Within GGA-PBE, Pb replacing Ga (site 3 of 3) in In₂Ga₃P₅ (Cm) (11.1% Pb-doped) is found to have a lattice constant a of 13.45 Å, a lattice constant b of 4.074 Å, a lattice constant c of 9.940 Å, a mean distance from the doped site to its 4 nearest neighbours of 2.694 Å and a change in volume per atom of 3.461 %. Au replacing Hg in Hg₂ZnTe₃ (C2) (1/8 substitution) was studied in GGA-PBE, where its lattice constant a equals 7.457 Å, its lattice constant b equals 4.832 Å, its lattice constant c equals 10.26 Å, its mean distance from the doped site to its 2 nearest neighbours equals 2.671 Å and its change in volume per atom equals -2.383 %. Within GGA-PBE, Pb₂ZrTiO₆ (P4mm) is found to have a lattice constant a of 4.002 Å and a lattice constant c of 8.911 Å. TiTaC₂ (R-3m) was studied in GGA-PBEsol, where its lattice constant a equals 3.099 Å and its lattice constant c equals 15.12 Å. Within GGA-PBE, TiNbAl₆ (C2/m) is found to have a lattice constant a of 9.462 Å, a lattice constant b of 3.842 Å, a lattice constant c of 7.693 Å, a density of 3.935 g/cm³, a mean distance to the nearest neighbour of 2.714 Å and a β of the conventional cell of 114.0 °. Within GGA-PBE, WMo₇N₈ (P-6m2) is found to have a lattice constant a of 2.862 Å and a lattice constant c of 22.86 Å. P replacing Se (site 6 of 7) in Sn₅S₃Se₇ (P3m1) (4.76% P-doped) was studied in rev-vdW-DF2, where its lattice constant a equals 3.827 Å, its lattice constant c equals 29.35 Å, its mean distance from the doped site to its 3 nearest neighbours equals 2.617 Å and its change in volume per atom equals -1.835 %. Within GGA-PBEsol, IrCu₇ (P4/mmm) is found to have a lattice constant a of 3.623 Å and a lattice constant c of 7.169 Å. Within GGA-PBEsol, Si replacing Al in rhombohedral LaAlO₃ (R-3c) (1/8 substitution) is found to have a lattice constant a of 5.323 Å, a lattice constant c of 13.04 Å, a mean distance from the doped site to its 6 nearest neighbours of 1.804 Å and a change in volume per atom of -1.130 %. Sb replacing P (site 1 of 3) in As₄P₃Cl₃ (Pc) (1/12 substitution) was studied in PBE+D3(BJ), where its lattice constant a equals 3.664 Å, its lattice constant b equals 9.980 Å, its lattice constant c equals 13.37 Å, its mean distance from the doped site to its 3 nearest neighbours equals 2.658 Å and its change in volume per atom equals 0.665 %. CoNiAl₂ (P2₁) was studied in r²SCAN, where its lattice constant a equals 4.565 Å, its lattice constant b equals 4.559 Å, its lattice constant c equals 4.572 Å, its density equals 5.989 g/cm³, its mean distance to the nearest neighbour equals 2.375 Å and its β of the conventional cell equals 90.31 °. Within r2SCAN+D3(BJ), As replacing Se in ZrTiS₃Se (P3m1) (1/4 substitution) is found to have a lattice constant a of 3.555 Å, a lattice constant c of 11.63 Å, a mean distance from the doped site to its 3 nearest neighbours of 2.705 Å and a change in volume per atom of -1.450 %. MgZn3O4 (Pmm2) (under -1% of biaxial strain in the (001) plane) was studied in GGA-PBEsol, where its lattice constant a equals 3.203 Å, its lattice constant b equals 6.387 Å and its lattice constant c equals 4.609 Å. Within LDA, P replacing C (site 1 of 3) in TiTa₃C₃ (R3m) (16.7% P-doped) is found to have a lattice constant a of 3.099 Å, a lattice constant c of 30.84 Å, a mean distance from the doped site to its 6 nearest neighbours of 2.474 Å and a change in volume per atom of 5.303 %. In₃AlSb₄ (P3m1) was studied in GGA-PBEsol, where its lattice constant a equals 4.537 Å and its lattice constant c equals 14.94 Å. GaBN₂ (P3m1) was studied in r²SCAN, where its lattice constant a equals 2.885 Å and its lattice constant c equals 14.37 Å.